Simulation summary

Compound; Symmetry; System; Theory; Result
Hf₄CN₃; R3̄m; (112̄0) surface, film thickness 8.0 Å; r2SCAN meta-GGA; work function 3.33 eV
Ca₂SiCO₆; R32; magnesium dopant on a calcium site (Mg_Ca), 1 out of 8; SevenNet-l3i5 (machine-learned potential); substitution energy 1.47 eV
Hf5NbC6; C2/m; -; DFT (PBEsol); density of states within about 0.4 eV of the Fermi level 0.193 states/eV per atom
CuPt-ordered InSb₀.₅As₀.₅; -; -; MACE-MPA-0+D3(BJ) (machine-learned potential); energy of formation -0.09 eV/atom